Q: What does HSE06 give for In2Al2N3Sb (#6) (+3% equibiaxial strain in (100), other strain components zero)?
A: The calculated band-gap energy is 0.00 eV.

Task: estimate the HSE06 result for CaPdAl6 (#123).
Answer: V/N 19.3 A^3/atom

Q: What does r²SCAN give for Ga3N2P (#157)?
A: The a-axis lattice constant is 5.900 Å, the lattice parameter c is 5.581 Å, the ρ_calc is 5.293 g/cm3 and the mean nearest-neighbor separation is 2.019 Å.

Q: What does GGA-PBEsol give for B19 TiPt (#51) (+1% (001) biaxial strain) (remark: without LO-TO splitting)?
A: The highest optical phonon frequency at Γ is 245 1/cm.

Q: What does GGA-PBEsol give for SrZrPbO5 (#2)?
A: The θD from elastic constants is 319.1 K.

Q: What does PET-OMat-S (machine-learned potential) give for RhZn2Al (I-4m2) (remark: without LO-TO splitting)?
A: The highest optical phonon frequency at Γ is 280 1/cm.

Task: estimate the GGA-PBEsol result for CaPd3Ge (P4mm).
Answer: room-temperature resistivity 9.0 μΩ-cm

Q: What does r²SCAN give for Ta2C (Fd-3m)?
A: The ρ_calc is 14.93 g/cm3, the mean nearest-neighbor separation is 2.179 Å, the a-axis lattice constant is 8.730 Å and the mean distance d_avg of the 3 nearest atoms from the Ta site is 2.179 Å.
Measurements on Ta2C (hexagonal) find a density of 15.1 g/cm³ (298 K).

Q: What does rigid-ion Morse (force field) give for SrZrO3 (#62) ([010], [100] shear strain component = +4.5%)?
A: The E_strain is 7.077 meV per atom and the τ is 3.591 GPa.

Task: estimate the PET-MAD-S 1.6+D3(BJ) (machine-learned potential) result for GaAlSb2 (P21/m).
Answer: θD from elastic constants 256.5 K

Task: estimate the GGA-PBEsol result for ordered RbSi0.5Ge0.5H3 (#6).
Answer: static εr 7.0

Q: What does PET-OMat-S (machine-learned potential) give for ordered Sc0.5Al0.25Ga0.25N (#12)?
A: The formation energy from the elements is -1.25 eV per atom.